SnGe (P63/mmc)
functional: r2SCAN
remark: doubtful: it includes the strain energy of another functional's geometry
structural energy difference relative to the I-4m2 form: 22.56 meV atom⁻¹

TaSi4C5 (P3m1, trigonal)
functional: PET-OMat-S (machine-learned potential)
remark: without LO-TO splitting
maximum zone-center phonon frequency (no LO-TO splitting): 848 cm-1

cubic TiS2 (Fd-3m)
functional: PBE+D3(BJ)
cell parameter a: 9.605 angstrom
volumetric mass density: 3.358 g cm⁻³
mean NN distance: 2.412 angstrom
shortest Ti–X distance (X any atom): 2.412 angstrom
measured: TiS2 (C6, P-3m1): density = 3.27 g/cm³

HfSiCSn (Pmm2, orthorhombic)
functional: MS2
remark: doubtful: it includes the strain energy of another functional's geometry
ΔHf: 0.42 eV atom⁻¹